compound & symmetry & case & functional & remark & E_form [eV] \\
\hline
KLi₆IrO₆ & No. 166 & neutral point defect Ir_Li, 28-atom cell, from the pure elements & rev-vdW-DF2 & doubtful: it includes the strain energy of another functional's geometry & 5.3 \\
SrPtCuZn & No. 160 & neutral point defect Zn_Pt, 32-atom cell, from the pure elements & HSE & doubtful: it includes the strain energy of another functional's geometry & 1.5 \\